Calculated properties

- GeN4H10F6 in P21/c: r2SCAN+rVV10 electrons per atom (filled shells, Ge 4s) 0.5, band centre from the valence band top (filled shells, Ge 4s) -7.86 eV, electrons per atom (filled shells, Ge 4p) 0.7, band centre from the valence band top (filled shells, Ge 4p) -5.02 eV, electrons per atom (filled shells, N 2p) 3.8, band centre from the valence band top (filled shells, N 2p) -5.49 eV
- LaZn5 in Cmmm: r2SCAN meta-GGA electrons per atom (filled shells, La 5d) 3.2, band centre from the Fermi level (filled shells, La 5d) -2.29 eV, electrons per atom (filled shells, La 4f) 0.2, band centre from the Fermi level (filled shells, La 4f) -1.30 eV, electrons per atom (filled shells, Zn 3d) 10, band centre from the Fermi level (filled shells, Zn 3d) -7.64 eV